Computed values

r2SCAN predicts that a V_O in a TiN(001)-electrode stack of amorphous HfO₂ (interface 1, 2.0 Å from the electrode's outermost plane, site bonded to 2 Hf and 1 Ti, 8.6×10¹³ /cm²) (remark: one site in one model; only its sign was checked against measurements) has an electron barrier shift (positive for an increase in effective work function) of -0.03 eV.
HSE06 predicts that interstitial boron in an m-ZrO₂(010) stack contacted on both sides by TiN(001) electrodes, with an O excess of 5.5 nm⁻² (interface #1, 1.2 Å from the electrode's outermost atomic layer, 9.2×10¹³/cm²) (remark: one site in one model; includes a wider rearrangement of the stack; only its sign was checked against measurements) has an electron barrier shift (positive for an increase in effective work function) of -0.11 eV.